First-principles data

| crystal | space group | functional | result |
|---|---|---|---|
| LiO8Os2Rb | C2/m | DFT (r2SCAN) | n(Rb 4p) per atom summed over filled states 6.0; centroid of the occupied Rb 4p PDOS (E_VBM = 0) -10.61 eV; n(Os 5d) per atom summed over filled states 4.8; centroid of the occupied Os 5d PDOS (E_VBM = 0) -7.25 eV; n(O 2p) per atom summed over filled states 4.7; centroid of the occupied O 2p PDOS (E_VBM = 0) -4.77 eV |
| Ag2Si3Y2 | Cmcm | DFT (r2SCAN) | n(Y 4d) per atom summed over filled states 2.2; normalized first moment of the occupied Y 4d projected density of states about E_F -2.83 eV; n(Ag 4d) per atom summed over filled states 9.7; normalized first moment of the occupied Ag 4d projected density of states about E_F -5.98 eV; n(Si 3p) per atom summed over filled states 3.2; normalized first moment of the occupied Si 3p projected density of states about E_F -3.69 eV |
| MnNiRuSn | F-43m | DFT (r2SCAN) | n(Mn 3d) per atom summed over filled states 5.6; normalized first moment of the occupied Mn 3d projected density of states about E_F -2.93 eV; n(Ni 3d) per atom summed over filled states 8.9; normalized first moment of the occupied Ni 3d projected density of states about E_F -2.52 eV; n(Ru 4d) per atom summed over filled states 7.7; normalized first moment of the occupied Ru 4d projected density of states about E_F -2.48 eV |
| La2RhPd3Si4 | P-4m2 | DFT (r2SCAN) | n(Pd 4d) per atom summed over filled states 9.2; normalized first moment of the occupied Pd 4d projected density of states about E_F -4.18 eV; n(Si 3p) per atom summed over filled states 2.8; normalized first moment of the occupied Si 3p projected density of states about E_F -3.41 eV |
| GeMnPr | P4/nmm | DFT (r2SCAN) | n(Pr 5d) per atom summed over filled states 2.3; normalized first moment of the occupied Pr 5d projected density of states about E_F -1.88 eV; n(Mn 3d) per atom summed over filled states 5.5; normalized first moment of the occupied Mn 3d projected density of states about E_F -3.44 eV; n(Ge 4s) per atom summed over filled states 1.4; normalized first moment of the occupied Ge 4s projected density of states about E_F -8.78 eV |
| C2H8Br2CdN4S2 | Pnma | r2SCAN+rVV10 | n(Cd 4d) per atom summed over filled states 10; centroid of the occupied Cd 4d PDOS (E_VBM = 0) -7.28 eV; n(C 2p) per atom summed over filled states 1.9; centroid of the occupied C 2p PDOS (E_VBM = 0) -6.00 eV; n(N 2p) per atom summed over filled states 4.0; centroid of the occupied N 2p PDOS (E_VBM = 0) -5.80 eV |
| CsCuO8Ru2 | R-3 | r2SCAN+U | n(O 2p) per atom summed over filled states 4.7; normalized first moment of the occupied O 2p projected density of states about E_F -4.41 eV |
| La4IrAg3 | P4/mmm | DFT (r2SCAN) | n(Ag 4d) per atom summed over filled states 9.7; normalized first moment of the occupied Ag 4d projected density of states about E_F -5.09 eV |